GGA-PBEsol gives arsenic at a substitutional site (As_Ge) (site 2 of 2) in R8 germanium [No. 148] (1 in 32) a density of electronic states g(E) within roughly 0.4 eV on either side of the Fermi level of 0.199 states/eV per atom.